r2SCAN+rVV10 predicts that TiAl(101) on NiGe(210) (MnP structure) has an interfacial spacing d of 1.86 Å.
r2SCAN+rVV10 predicts that the ZnO(11−20)/Pt(001) interface has an interfacial spacing d of 2.07 Å.
r2SCAN+rVV10 predicts that Au(111) on LiGaO2(010) (β-NaFeO2 structure) has an interfacial spacing d of 2.23 Å.
r2SCAN+rVV10 gives the AlN(11−20)/Cu(001) interface an interfacial spacing d of 1.98 Å.
r2SCAN+rVV10 gives Al(001) on BaF2(111) (fluorite structure) an interfacial spacing d of 1.78 Å.
r2SCAN+rVV10 predicts that the Ta₃N₅(110)/Ru(0001) interface has an interfacial spacing d of 1.46 Å.
r2SCAN+rVV10 gives the SnO₂(100)/Pt(001) interface an interfacial spacing d of 1.45 Å.
r2SCAN+rVV10 gives Ir(111) on Sn-ended Ti2SnC(0001) (211 MAX structure) an interfacial spacing d of 2.30 Å.
r2SCAN+rVV10 gives Al(001) on YOF(0001) (rhombohedral oxyfluoride structure) an interfacial spacing d of 2.19 Å.
r2SCAN+rVV10 predicts that the KCl(110)/Ti(0001) interface has an interfacial spacing d of 1.98 Å.
r2SCAN+rVV10 predicts that the Y₂Si₂O₇(110)/Ag(001) interface has an interfacial spacing d of 2.34 Å.
r2SCAN+rVV10 predicts that the Y₂SiO₅(001)/Mg(0001) interface has an interfacial spacing d of 2.25 Å.
r2SCAN+rVV10 gives the AlN(10−10)/Pt(111) interface an interfacial spacing d of 2.17 Å.
r2SCAN+rVV10 gives Ru(0001) on LaGaO3(010) (orthorhombic perovskite structure) an interfacial spacing d of 1.74 Å.
r2SCAN+rVV10 predicts that CuPd(110) on WO3(−101) (monoclinic tungsten trioxide structure) has an interfacial spacing d of 1.68 Å.
r2SCAN+rVV10 predicts that the CaF₂(111)/Hf(0001) interface has an interfacial spacing d of 2.16 Å.
r2SCAN+rVV10 gives the O-terminated PtCoO₂(01−11)/Nb(110) interface an interfacial spacing d of 1.25 Å.
r2SCAN+rVV10 gives Bi(0001) on Al2O3(11−20) (corundum structure) an interfacial spacing d of 2.58 Å.
r2SCAN+rVV10 gives the Zr-terminated SrZrO₃(101)/Ag(001) interface an interfacial spacing d of 2.30 Å.
r2SCAN+rVV10 predicts that Cu(111) on SiO2(110) (rutile structure) has an interfacial spacing d of 1.99 Å.
r2SCAN+rVV10 gives the baddeleyite-type HfO₂(111)/CuZn(110) interface an interfacial spacing d of 1.94 Å.
r2SCAN+rVV10 predicts that the NaF(001)/Al(111) interface has an interfacial spacing d of 2.39 Å.
r2SCAN+rVV10 predicts that the N-terminated Ta₂N(−12−11)/Ti(0001) interface has an interfacial spacing d of 1.24 Å.
r2SCAN+rVV10 gives Cu(111) on LaInO3(100) (orthorhombic perovskite structure) an interfacial spacing d of 1.78 Å.